DFT results

Compound; Space group; Theory; Result; observed
Mg3Al2O6; C2/m; a calculation of effective masses (r2SCAN on HSE06's structure, without spin-orbit coupling); "direction-averaged hole mass 1.77 mₑ; electron effective mass for density of states calculations 0.39 mₑ; effective electron mass mn* in the direction of lowest mass 0.38 mₑ; heaviest principal electron mass 0.40 mₑ; energy separation to the next conduction band at the CBM 3.30 eV; valence-band DOS effective mass 2.96 mₑ"; -
Zn4NbZr; F-43m; DFT-r2SCAN; cell volume per atom 15.7 Å³/atom; -
Sc3SbO7; R-3; DFT-r2SCAN; magnetization M 0.00 μB/atom; -
Cu7Sb; P4/mmm; DFT-r2SCAN; formation enthalpy 0.07 eV per atom; -
IrBaSb; I41md; DFT-r2SCAN; formation enthalpy -0.65 eV per atom; -
VS3; P21/m; DFT-r2SCAN; magnetization M 0.00 μB/atom; -
BiIBr2; C2/m; r2SCAN+D3; cell volume per atom 38.4 Å³/atom; -
ordered In0.5Al0.5N; I-42d; DFT-HSE06; "calculated direct band gap 2.58 eV; ρ_calc 5.58 g cm⁻³; formation energy ΔEcp relative to the most competing phases 76 meV atom⁻¹"; In0.5Al0.5N (alloy, wurtzite, P63mc): optical gap 2.56 eV (film, sputtered on sapphire, degenerate n-type 10^20-10^21 cm-3, Burstein-Moss shifted)
CsInO4H4; C2; DFT-r2SCAN; cell volume per atom 12.1 Å³/atom; -
Pa5SnSb3; P63/mcm; r2SCAN+rVV10; calculated band gap Eg 0.00 eV; -
ReZrNaH6; R3m; DFT-r2SCAN; formation enthalpy -0.06 eV per atom; -
ordered Cs0.5Rb0.5N3; P4/mbm; DFT-r2SCAN; "highest Γ-point phonon frequency without LO–TO splitting 2105 cm-1; frequency of the most intense Raman mode in the 120–400 cm⁻¹ range 153 cm-1; absolute Raman efficiency of the dominant line in the 120–400 cm⁻¹ window 471.7 10⁻⁹ per cm and steradian; total Raman dS/dΩ (non-LO modes, 120–400 cm⁻¹) 803.6 10⁻⁹ per cm and steradian; area of the most intense Raman band in the 120–400 cm⁻¹ range as a percentage of the full-spectrum area 42 %"; -
Hg2AsCl; Pmma; r2SCAN+rVV10; formation enthalpy -0.35 eV per atom; -
CuBa2O4; I4/mmm; DFT-r2SCAN; magnetization M 0.00 μB/atom; -
zinc phosphorus triselenide; P-31m; DFT-HSE06; calculated direct band gap 2.16 eV; -
YSbF6; Pm; DFT-r2SCAN; static εr 29.0; -